gaseous TiClI, name: chloroiodotitanium by B2GP-PLYP-D3(BJ)//ωB97X-D3(BJ) (remark: not checked against measurements; a ground state's spin is unsure) → adiabatic electron affinity 1.38 eV
gaseous SnCl(NMe3), name: chloro(trimethylamine)tin by ωB97M-V//ωB97X-D3(BJ) (remark: not checked against measurements) → adiabatic electron affinity (the anion is in loosely held pieces) 0.62 eV
gaseous WCl4(SMe2), name: tetrachloro(dimethyl sulfide)tungsten by ωB97M-V//ωB97X-D3(BJ) (remark: not checked against measurements) → adiabatic electron affinity 2.16 eV
gaseous As2H4, name: diarsane by r2SCAN-D4//ωB97X-D3(BJ) (remark: not checked against measurements) → adiabatic electron affinity 0.21 eV, anion vertical detachment energy 0.86 eV
gaseous Ti(SH)2, name: bis(sulfanyl)titanium by B2GP-PLYP-D3(BJ)//ωB97X-D3(BJ) (remark: not checked against measurements; a ground state's spin is unsure; spin-contaminated) → adiabatic electron affinity 1.18 eV
gaseous SiH2(iBu), name: dihydrido(isobutyl)silicon by B2GP-PLYP-D3(BJ)//ωB97X-D3(BJ) → adiabatic electron affinity 1.12 eV
gaseous SiEt2Cl, name: chlorodiethylsilicon by PBE0-D3(BJ)//ωB97X-D3(BJ) (remark: this method's mean absolute error is over its lab check's limit) → adiabatic electron affinity 1.45 eV
gaseous Hf(NMe2)(OEt), name: (dimethylamido)(ethoxo)hafnium by r2SCAN-D4//ωB97X-D3(BJ) (remark: not checked against measurements; more diffuse functions might bind the anion more) → adiabatic electron affinity 0.37 eV, anion vertical detachment energy 0.57 eV
gaseous n-C3F7, name: heptafluoropropyl radical by r2SCAN-D4//ωB97X-D3(BJ) (remark: this method's mean absolute error is over its lab check's limit) → adiabatic electron affinity 1.74 eV
gaseous Rh(MeCp)(cod), name: (1,5-cyclooctadiene)(methylcyclopentadienyl)rhodium by r2SCAN-D4//ωB97X-D3(BJ) (remark: not checked against measurements; the ion is at best metastable) → adiabatic electron affinity -0.20 eV, anion vertical detachment energy 0.22 eV
gaseous HfH3, name: hafnium trihydride by B2GP-PLYP-D3(BJ)//ωB97X-D3(BJ) (remark: not checked against measurements; a ground state's spin is unsure) → adiabatic electron affinity 0.49 eV, anion vertical detachment energy 0.47 eV
gaseous SiH3O, name: siloxy radical by PBE0-D3(BJ)//ωB97X-D3(BJ) (remark: this method's mean absolute error is over its lab check's limit) → adiabatic electron affinity 3.05 eV
gaseous RuMe2, name: dimethylruthenium by r2SCAN-D4//ωB97X-D3(BJ) (remark: not checked against measurements; a ground state's spin is unsure) → adiabatic electron affinity 0.74 eV, anion vertical detachment energy 1.55 eV
gaseous Hf(OMe)3(SMe), name: (methanethiolato)trimethoxohafnium by PBE0-D3(BJ)//ωB97X-D3(BJ) (remark: not checked against measurements; the ion is at best metastable; a dipole-bound anion wouldn't show in this basis) → adiabatic electron affinity -0.32 eV
gaseous NbFCl, name: chlorofluoroniobium by PBE0-D3(BJ)//ωB97X-D3(BJ) (remark: not checked against measurements; a ground state's spin is unsure) → adiabatic electron affinity 0.93 eV, anion vertical detachment energy 0.99 eV
gaseous Cu(acac)(NCMe), name: (acetonitrile)(acetylacetonato)copper by PBE0-D3(BJ)//ωB97X-D3(BJ) (remark: not checked against measurements; the ion is at best metastable; a dipole-bound anion wouldn't show in this basis) → adiabatic electron affinity 0.02 eV
gaseous IrOF3, name: trifluorooxoiridium by r2SCAN-D4//ωB97X-D3(BJ) (remark: not checked against measurements; a ground state's spin is unsure) → adiabatic electron affinity 3.95 eV, anion vertical detachment energy 4.09 eV
gaseous NbF2Cl, name: chlorodifluoroniobium by r2SCAN-D4//ωB97X-D3(BJ) (remark: not checked against measurements; a ground state's spin is unsure) → adiabatic electron affinity 1.27 eV, anion vertical detachment energy 1.81 eV
gaseous NS, name: nitrogen monosulfide by CCSD(T)//ωB97X-D3(BJ) → adiabatic electron affinity 1.17 eV
gaseous GaI, name: gallium monoiodide by r2SCAN-D4//ωB97X-D3(BJ) (remark: not checked against measurements) → adiabatic electron affinity 0.61 eV
gaseous SbH2(vinyl), name: dihydrido(vinyl)antimony by ωB97M-V//ωB97X-D3(BJ) (remark: not checked against measurements; the ion is at best metastable) → adiabatic electron affinity -0.53 eV, anion vertical detachment energy 0.54 eV
gaseous SiI(NMe2)3, name: tris(dimethylamino)iodosilane by PBE0-D3(BJ)//ωB97X-D3(BJ) (remark: not checked against measurements; the ion is at best metastable; a dipole-bound anion wouldn't show in this basis) → adiabatic electron affinity -0.20 eV
gaseous BHMeCl, name: chloro(methyl)borane by CCSD(T)//ωB97X-D3(BJ) (remark: not checked against measurements; the ion is at best metastable) → adiabatic electron affinity -0.26 eV, anion vertical detachment energy 0.44 eV
gaseous Ru(allyl)2(cod), name: bis(allyl)(1,5-cyclooctadiene)ruthenium by B2GP-PLYP-D3(BJ)//ωB97X-D3(BJ) (remark: not checked against measurements; the ion is at best metastable) → adiabatic electron affinity (the anion is rearranged) -0.24 eV, anion vertical detachment energy (the anion is rearranged) 1.52 eV
gaseous ZnMe(OEt), name: ethoxo(methyl)zinc by r2SCAN-D4//ωB97X-D3(BJ) (remark: not checked against measurements; the ion is at best metastable) → adiabatic electron affinity -0.04 eV, anion vertical detachment energy 0.85 eV
gaseous Sn(allyl)Me3, name: (allyl)trimethyltin by B2GP-PLYP-D3(BJ)//ωB97X-D3(BJ) (remark: not checked against measurements; the ion is at best metastable) → adiabatic electron affinity -0.49 eV, anion vertical detachment energy 0.71 eV
gaseous CH3CC by ωB97M-V//ωB97X-D3(BJ) (remark: not checked against measurements) → adiabatic electron affinity 2.90 eV
gaseous SiH2Et, name: ethyldihydridosilicon by ωB97M-V//ωB97X-D3(BJ) → adiabatic electron affinity 1.27 eV
gaseous GaCl(SMe), name: chloro(methanethiolato)gallium by ωB97M-V//ωB97X-D3(BJ) (remark: not checked against measurements) → adiabatic electron affinity 2.62 eV
gaseous Mo(O2CH), name: (formato)molybdenum by ωB97M-V//ωB97X-D3(BJ) (remark: not checked against measurements; a ground state's spin is unsure) → adiabatic electron affinity 0.98 eV, anion vertical detachment energy 1.42 eV
gaseous BMe(NMe2), name: (dimethylamido)(methyl)boron by CCSD(T)//ωB97X-D3(BJ) (remark: not checked against measurements; more diffuse functions might bind the anion more; the ion is at best metastable) → adiabatic electron affinity 0.00 eV, anion vertical detachment energy 0.17 eV
gaseous OsO3F, name: fluorotrioxoosmium by ωB97M-V//ωB97X-D3(BJ) (remark: not checked against measurements) → adiabatic electron affinity 3.24 eV, anion vertical detachment energy 4.14 eV